Simulation summary

| Formula | Symmetry | System | Method | Compression modulus [GPa] | experimental value |
|---|---|---|---|---|---|
| Hg4ZnSeTe4 | I-4 | - | Stillinger-Weber (force field) | 46 | - |
| silver (Ag) | - | - | RPBE | 86 | bulk modulus 100 GPa (fcc, commercial purity) |
| Mn6AgAlC2 | P4/mmm | - | PET-OMat-S (machine-learned potential) | 140 | - |
| HfMoN2 | P4/mmm | lattice fixed to that of TiMoN2 | GGA-PBEsol | 487 | - |